Calculated properties

Calculations on interstitial O in the subsurface of Si-terminated PtSi(011) (cell axes with b < a < c, 1.3 O/nm², most stable site within the top 2.37 Å) with BEEF-vdW on rescaled rev-vdW-DF2 geometries (remark: the same calculation in rev-vdW-DF2 missed its lab check on pure metals; metastable, as a structure with a displaced host atom lies lower; reference state: metastable, as a structure with a displaced host atom lies lower) yield an energy with respect to surface-adsorbed O of 1.62 eV.
With r2SCAN on r2SCAN+rVV10 geometries, we obtain for an O atom (bonded to C, and to Hf of the surface; one of 2 alike) of intact adsorbed Mo(CO)6 on fluorine-terminated m-HfO₂(001) with a bridging F density of 7.6 nm⁻² (coverage 0.95 × 10¹⁴ cm⁻²) (remark: one of several forms of this termination; the surface is metastable, as it has a lower form) a Bader effective charge of oxygen in the ground state of -1.18 e, a final-state partial charge on O from Bader analysis, including the charge of the core hole of -0.72 e, an adsorbate Bader electron gain in the core-hole state (overstates charge transfer) of 0.08 and an initial-state ΔBE(O 1s) range across like atoms (max − min) of 0.10 eV.
With G0W0@ωB97X-D3(BJ)//ωB97X-D3(BJ), we obtain for gaseous Si(OEt) (name: ethoxosilicon) (remark: not checked against measurements) a BE of occupied level 7 (levels counted from the highest, degeneracies grouped) of 13.9 eV, a BE of occupied level 8 (levels counted from the highest, degeneracies grouped) of 14.3 eV, a BE of occupied level 9 (levels counted from the highest, degeneracies grouped) of 15.0 eV, a BE of occupied level 10 (levels counted from the highest, degeneracies grouped) of 16.5 eV, a BE of occupied level 11 (levels counted from the highest, degeneracies grouped) of 17.7 eV and a BE of occupied level 12 (levels counted from the highest, degeneracies grouped) of 21.0 eV.
With r2SCAN with HSE06 band edges, we obtain for Se on O's site in α-TeO2 (space group P41212) (in the growth that favours it most, with chemical potentials relative to the elements of -0.02 eV for Se and -1.58 eV for O) (remark: not converged with the cell's size; not checked against measurements) a formation energy at the VBM for charge state +4 of -3.72 eV.
With one-shot HSE06 on r2SCAN+rVV10 orbitals and geometries, we obtain for an unsupported (001) nanosheet comprising 6 cationic layers of t-ZrO₂ (P42/nmc) (indexing cell: 3.6 × 3.6 × 5.2 Å, supercell: 2×1, surfaces: bare) (remark: not checked against measurements; it may have no barrier to the lower form; only metastable) an E_surf (mean of both faces) of 1.3 J/m² and a total energy relative to the bulk m-phase (P21/c) of 437.7 meV per cation.
Calculations on the nitrogen-hydrogen pair (N_C–Hᵢ) in 3C-carborundum (space group F4̄3m, #216) (3C polytype, charge 0, C2v symmetry, local vibrational mode: the 3rd highest of 4) with HSE06 at r2SCAN's lattice yield a harmonic frequency ω of 1383 cm-1.
With PBEsol at r2SCAN's lattice, we obtain for the vacancy-hydrogen pair (Va_Te–Hᵢ) in cadmium(II) telluride (charge -1, C2v symmetry, local vibrational mode: the 3rd highest of 3, a bend or wag of H across its bonds to Cd and Cd) (remark: the cell may be too small) a harmonic mode frequency ω (64-site supercell, Brillouin zone sampled at one point) of 476 cm-1.
With r2SCAN+rVV10, we obtain for Co on As's site in monoclinic As2Se3 (space group P21/c) (on the 4e site with 3 Se neighbours at a mean 2.42 Å) (remark: this charge state isn't settled) a Bader charge of the Co atom in charge state +1 of 0.63 e and a Bader charge of the Co atom in charge state 0 of 0.70 e.